(0001)-oriented wurtzite Al0.86Sc0.14N between short-circuited tantalum-terminated TaN(111) electrodes (interface with P oriented away from the electrode, 8 cation planes in the film, ordered zigzag chains of minority cations, film's in-plane lattice imposed on NaCl-type TaN, abrupt monodomain model) was studied in r²SCAN+rVV10 (remark: not checked against measurements; an electrode reconstructed), where its areal density of N(film)–Ta(electrode) contacts equals 11.5 per nm², its minimum N(film)–Ta(electrode) interatomic distance d_min equals 2.01 angstrom, its mean interfacial bond length between film N and electrode Ta equals 2.15 angstrom, its areal density of Sc(film)–N(electrode) contacts equals 1.6 per nm², its minimum Sc(film)–N(electrode) interatomic distance d_min equals 2.45 angstrom and its mean interfacial bond length between film Sc and electrode N equals 2.45 angstrom.